DFT results

gas-phase reaction CH3CCN(CH3)CH3 → CH3N(CH3)CCCH2 + H
functional: ωB97M-V//PBE0-D3(BJ)
remark: not checked against measurements
reaction enthalpy at 298 K: 363.1 kJ/mol

first transition state in the aqueous cleavage of the Zn-O bond of Zn(OH)(H2O)2-OZn(OH)(H2O)2 (a cluster model of an oxide of In, Ga, Zn or Sn, such as IGZO or ITO) by HF2⁻ with NH4⁺, 3 further explicit waters, etchant at 1 mol/L, its parts already together, a path on which the metal first binds the new group; at this point: Zn-F forms
functional: ωB97M-V/SMD//B3LYP-D4
Zn-O Wiberg bond order (bond to the leaving group): 0.19
intrinsic atomic orbital charge on the central Zn: 1.55 e
intrinsic atomic orbital charge on the leaving O: -1.12 e
Zn-F Wiberg bond order (forming bond): 0.05

Σ19 (331)[1-10] symmetric tilt grain boundary in fluorite NiSi2
functional: RPBE
remark: not checked against measurements
work of separation: 1.42 J/m²

a-InGaZnO4 (low density, 5.53 g/cc), O atom (bonded to 1 Ga and 2 Zn; 3.62 Å from the defect) at an O vacancy holding two H (charge +2; as one H on metal and a hydroxyl; the missing O was bonded to 2 In and 2 Zn; nearest metals In at 1.9 Å, In at 2.1 Å, Zn at 2.4 Å, Zn at 3.1 Å and Ga at 3.6 Å)
functional: LAK on r2SCAN geometries
remark: such values missed their lab check; a learned potential made the glass; the sign means little, as η is near 1
quadrupole coupling C_Q of ¹⁷O: -3.64 MHz

reaction AlBrI3(a) → AlI3(a) + Br(a) on Al-terminated γ-TiAl(110)
functional: harmonic transition-state theory on RPBE//rev-vdW-DF2
remark: a reactant or product has no intact minimum
log10 of the forward rate constant in s⁻¹ (200 °C): 7.7
log10 of the forward rate constant in s⁻¹ (300 °C): 8.5
log10 of the forward rate constant in s⁻¹ (400 °C): 9.0

surface reaction CH2NC(CH3)NC(ads) + O(ads) → CHNC(CH3)NC(ads) + OH(ads) on Ir(111)
functional: harmonic transition-state theory on r2SCAN+rVV10//rev-vdW-DF2
remark: the same calculation in rev-vdW-DF2 missed its lab check on barriers
log10 of the forward rate constant in s⁻¹ (200 °C, per site at unit coverages): 2.7
log10 of the forward rate constant in s⁻¹ (300 °C, per site at unit coverages): 4.5
log10 of the forward rate constant in s⁻¹ (400 °C, per site at unit coverages): 5.7
log10 of the backward rate constant in s⁻¹ (300 °C, per site at unit coverages): 4.8

aqueous-phase conversion of [In(H2O)6]³⁺ to [In(C6H12NO4)(H2O)3]²⁺ by uptake of C6H12NO4⁻ and loss of 3 H2O, ligand, in any protonation state: bicinate
functional: LC-ωPBE-D3(BJ)/SMD//B3LYP-D4 with no outer waters
remark: the same calculation in ωB97M-V/SMD missed its lab check; the method's mean absolute error on like measurements is 8.8 log units
log10 of the binding constant at 25 °C: 23.3

a single W adatom on one layer of pseudomorphic Ag on W(110)
functional: r2SCAN+rVV10
remark: the clean slab's structure differs between functionals; the added element's arrangement is assumed
distance to the nearest Ag atom (at its lowest site): 2.69 Å
height above the clean surface's outermost atom (at its lowest site): 1.98 Å
Bader charge (at its lowest site): 0.31 e
magnitude of its Hirshfeld spin moment (at its lowest site): 3.82 μB

a-HfO2 slab with 6.7 surface OH per nm², reaction Hf(NMe2)4 → HfC8H24N4(H)* (in which the surface's O-H bond parts, with what it took from the surface in brackets; Hf(NMe2)4 = tetrakis(dimethylamido)hafnium) at a full inhibitor layer of pivalic acid (bound by tBuCOOH + OH* → C5H9O2* + H2O; 3.3 per nm²), 1.19 nm² of surface per supercell
functional: rev-vdW-DF2//r2SCAN+rVV10
remark: not checked against measurements; a product has no bond to the surface, and might desorb; one patch of a glass that a learned potential made
reaction energy (from the separated reactants to the adsorbed products): 0.68 eV

CH2CH on a ScSi(010) surface terminated by both Sc and Si atoms (indexed with c < a < b)
functional: r2SCAN+rVV10//rev-vdW-DF2
remark: the same calculation in rev-vdW-DF2 missed its lab check
formation energy (against CH4(g) and H2(g)): 2.14 eV

one Re atom on suspended graphene containing a single C vacancy
functional: HSE06+rVV10 on r2SCAN+rVV10 geometries
remark: not checked against measurements; assumes that the spin changes freely; leaving the opening costs more
barrier to pass through the sheet from where it lands: 3.76 eV

ZrN(100)-supported Pt_6 cluster (bare support), adsorbed without reacting with the surface
functional: r2SCAN+rVV10
remark: this method missed its lab check; a larger cell may hold a lower, longer shape; the program warned about an electronic state
energy of the heaped or upright form less the flat-lying form: 0.90 eV

acetylacetonate ligand transfer to the Al/Rh-terminated RhAl(110) surface (AlH2(acac)* → AlH2* + acac*), acac: acetylacetonate
functional: rev-vdW-DF2
remark: this method puts whole depositions too far uphill
reaction energy (each species adsorbed separately): 1.49 eV

bare Cu(111), H2O adsorbed on a full inhibitor layer of methanesulfonic acid (bound by MeSO3H → CH3SO3* + ½ H2; 5.4 per nm²), 1.48 nm² cell
functional: r2SCAN+rVV10
remark: includes a rearrangement of the surface
shortest distance from the molecule's O to the surface's Cu: 2.02 Å
shortest distance from the molecule's H to the surface's O: 1.63 Å
shortest distance from the molecule's H to the surface's S: 2.69 Å
net Bader charge of the adsorbed molecule: 0.07 e

ZrO2 (polar orthorhombic Pca2₁) doped with Y on 18.8% of the cation sublattice and charge-balanced by vacancies on 4.69% of O sites, relaxed lattice parameters and positions (zero stress), one Zr26Y6O61 SQS, no configurational averaging
functional: HSE06
remark: not checked against measurements; the polar phase is strongly distorted; a more distorted form of the stress-free polar phase is lower
lattice constant a: 5.243 Å
lattice constant b: 5.123 Å
lattice constant c: 5.160 Å

the gas-phase dissociative ionization e⁻ + WCl3(NH2) → WCl3⁺ + NH2 + 2 e⁻
functional: CCSD(T)//ωB97X-D3(BJ)
remark: not checked against measurements; a ground state's spin is unsure
thermochemical threshold energy at 0 K: 11.80 eV